DFT results

- clean Si(111)-2×2 with adatoms, band of the antisymmetric Si-H stretch of SiH3 bonded to Si (2 modes per cell) at the reacting site after the step SiH4(g) → SiH3* + H* (at an adatom and the nearest rest atom (bare Si and bare Si)), 1.5 nm² cell: rev-vdW-DF2 (remark: not checked against measurements; the product may have lower forms) IIR per cell (E ⊥ surface) 0.0 km/mol
- a-SiO2 (4.1 OH/nm²), band of the rock of CH3 bonded to C (mixed with the C-C stretch of CH2 bonded to C and Si; wag of CH2 bonded to C and Si; the higher in wavenumber of 2 such; one mode per cell) at the reacting site after the step O-H* + Si(nPr)Cl3 → O-Si(nPr)Cl2* + HCl, 1.5 nm² cell: DFT (PBEsol) (remark: not checked against measurements; one small patch, and a learned potential made the glass; the product may have lower forms; rough, from few k-points) in-plane infrared intensity Ix + Iy per cell 33 km/mol